Q: What does DFT-PBE give for Mo4GaSe8 (F-43m) (+1.6% biaxial strain in the (001) plane) (remark: doubtful: the smearing may have much effect on the result)?
A: The spin polarisation of the electronic states near the Fermi level is -29.72 % and the maximum site-projected spin moment is 0.236 μB.

Q: What does DFT-PBE give for tetragonal WGeSi (I4mm, tetragonal)?
A: The volume per atom is 14.6 Å3/atom.

Q: What does DFT-PBE give for Fe2PtPdNi2 (P2/m) (+0.75% shear strain between [001] and [010])?
A: The mean distance to the closest neighbouring atom is 2.524 Å, the minimum first-shell coordination distance d_min of Pt is 2.664 Å and the longest center-to-vertex distance in the Pt coordination polyhedron is 2.681 Å.

Task: estimate the DFT-PBE result for cubic Zr6Pd6NiSi16 (Fm-3m, cubic).
Answer: maximum site-projected spin moment 0.000 μB

Q: What does DFT (LDA) give for NiCuBC (Amm2)?
A: The ΔHf is 0.32 eV atom⁻¹.

Task: estimate the rev-vdW-DF2 result for monoclinic ZrTe3 (P21/m, monoclinic).
Answer: mean density of states in a window of roughly ±0.2 eV centred on EF 0.343 states/eV per atom

Q: What does DFT-PBEsol give for ZnS (P63/mmc)?
A: The ΔHf is -0.54 eV atom⁻¹.
In the lab, ZnS (phase not stated) shows a formation enthalpy of -205.02 kJ/mol (298 K).

Q: What does LAK give for orthorhombic LiPdCu (Imma, orthorhombic) (on the lattice of LiAuCu)?
A: The mean density of states in a window of roughly ±0.2 eV centred on EF is 0.270 states/eV per atom.